First-principles data

PuNCl in R-3m by r2SCAN+rVV10 => nearest-neighbour Pu–N distance 2.24 Å, nearest-neighbour Pu–Cl distance 2.86 Å
Ca8P2N3 in C2/m by DFT (r2SCAN) => nearest-neighbour Ca–N distance 2.39 Å, nearest-neighbour Ca–P distance 2.86 Å
AuCNSc3 in No. 164 by DFT (r2SCAN) => nearest-neighbour Sc–C distance 2.19 Å, nearest-neighbour Sc–N distance 2.22 Å, nearest-neighbour Sc–Au distance 2.86 Å
BaLa2Ru in R-3m by DFT (r2SCAN) => nearest-neighbour La–Ru distance 2.85 Å, shortest Ba–Ba distance 4.23 Å
LiN3Pu2 in No. 71 by DFT (r2SCAN) => nearest-neighbour Li–N distance 2.22 Å, nearest-neighbour Pu–N distance 2.28 Å
IrMoSe4 in No. 1 by r2SCAN+rVV10 => nearest-neighbour Mo–Se distance 2.40 Å, nearest-neighbour Ir–Se distance 2.46 Å
Cr3Ni13 in No. 38 by DFT (r2SCAN) => shortest Ni–Ni distance 2.45 Å, nearest-neighbour Cr–Ni distance 2.46 Å
BBr12Y7 in No. 148 by r2SCAN+rVV10 => nearest-neighbour Y–B distance 2.53 Å, nearest-neighbour Y–Br distance 2.84 Å